First-principles data

At the PBE0-D3(BJ)/SMD//B3LYP-D4 level, the aqueous cleavage of the Si-N bond of Si(NHSiH3)2(OH)-NHSiH3 (a cluster model of silicon nitride) by HF2⁻ with NH4⁺ (3 further explicit waters, etchant at 1 mol/L, its parts already together, associative path) (remark: this method missed its lab check; ωB97M-V's Si-N barriers are far below those from measured etch rates) shows a largest free energy barrier at 25 °C measured from the reactants or any preceding minimum of 59.4 kJ/mol and a log10(k_Eyring/s⁻¹) per bond at 25 °C with 1 mol/L pre-associated etchant of 2.4.
At the r2SCAN-D4/SMD//B3LYP-D4 level, the aqueous oxidation of the Ga-P bond of GaCl2(H2O)-PH2 (a cluster model of GaP) by H2O2 (3 further explicit waters, etchant at 1 mol/L, an alternative to the lowest path found, multistep oxidation) (remark: this method missed its lab check; the metal has fewer neighbors than in many solids, so may react far more easily than its film; the metal may hold too few waters; ωB97M-V's barriers on metals are below measured ones) shows a largest free energy barrier at 25 °C measured from the reactants or any preceding minimum of 45.9 kJ/mol.
At the DLPNO-CCSD(T)/CBS//B3LYP-D4 plus ωB97M-V/SMD solvation level, the aqueous cleavage of the P-O bond of [PH(O)2-OCH2CH3]⁻ by acid hydrolysis with H3O⁺ (with 3 extra water molecules treated explicitly, 1 mol L⁻¹ etchant, direct pathway involving no adduct) (remark: this method missed its lab check) shows a largest free energy barrier at 25 °C measured from the reactants or any preceding minimum of 108.3 kJ/mol and a common logarithm of the transition-state theory (TST) rate per bond per second in 1 molar etchant at 25 °C of -6.2.
According to ωB97M-V/C-PCM//B3LYP-D4, the Si-Si cleavage reaction between F⁻(aq) and the Si(SiH3)F2-SiH3 cluster model of silicon (plus 3 explicit H2O, etchant conc. 1 M, proceeding associatively on a path other than the lowest found) (remark: this method missed its lab check; rough, as a constrained structure stands in for a saddle) has a largest free energy barrier at 25 °C measured from the reactants or any preceding minimum of 54.6 kJ/mol.